Computed values

Crystal  Case  Method  Result
Nd-doped polar orthorhombic HfO2 (Pca2₁) with Nd on 6.25% of cation sites and charge-compensating vacancies on 1.56% of O sites  (001) film, ε_xx = ε_yy = 0%, single SQS cell (Hf30Nd2O63)  r2SCAN+rVV10  average effective coordination number of Nd 6.5; average bond length of Nd 2.344 angstrom; average effective coordination number of Hf 6.6; average bond length of Hf 2.129 angstrom; average effective coordination number of O 3.3; average bond length of O 2.134 angstrom
Nd-doped polar orthorhombic ZrO2 (Pca2₁) with Nd on 6.25% of cation sites and charge-compensating vacancies on 1.56% of O sites  film constrained in plane to the (111) net of the polar phase, biaxially strained by -2%, own lowest-energy orientation, alloy modeled by one Zr30Nd2O63 SQS  r2SCAN+rVV10  average effective coordination number of Nd 6.9; average bond length of Nd 2.360 angstrom; average effective coordination number of Zr 6.6; average bond length of Zr 2.130 angstrom; average effective coordination number of O 3.3; average bond length of O 2.135 angstrom